Calculated properties

r2SCAN+rVV10 predicts that the reaction [C7H5O2]* + MoO2Cl2 → Cl* + [C7H5O2]MoO2Cl at a full inhibitor layer of benzoic acid (bound by PhCOOH + NH2* → C7H5O2* + NH3; 4.3 per nm²), less one molecule per cell, on amorphous Si3N4 with 4.3 NH2 and 4.3 NH per nm² (1.16 nm² cell) (remark: an unconfirmed saddle; one patch of a glass that a learned potential made; the slab has a lower form) has an interatomic distance between the reacting molybdenum and oxygen atoms at the transition state of 2.05 angstrom, an interatomic distance between the reacting chlorine and silicon atoms at the transition state of 2.13 angstrom, an interatomic distance between the reacting molybdenum and chlorine atoms at the transition state of 4.31 angstrom and an interatomic distance between the reacting oxygen and silicon atoms at the transition state of 3.86 angstrom.

transition-state theory on HSE06-D3(BJ)//r2SCAN+rVV10 predicts that the reaction O-H* + MoCl5 → O-MoCl4* + HCl (with that O pulled off the surface) on hydroxylated monoclinic HfO2(-111), with 2.3 terminal OH and 2.3 bridging OH per nm² (1.31 nm² cell, gas at 10 Pa) (remark: r2SCAN+rVV10 missed its lab check on sticking probabilities; a lower path may exist; other bonds change too; with estimated vibrations) has a log10 of the reverse rate constant in s⁻¹ at 250 °C of -1.3 and a log10 of the reactive sticking coefficient at 250 °C of 0.0.